- substitutional iron (Fe_In) near the interface in an amorphous HfO₂-on-In₂O₃ stack, both layers amorphous, 3.0 Å into the a-In₂O₃ from interface 1: HISS (remark: one site in one model; one charge is only metastable; the glass itself may hold the carrier; includes a wider rearrangement of the stack; involves a charge at which the stack's own anions bond to each other) (+4/+3) charge transition level above the a-In₂O₃ VBM -0.46 eV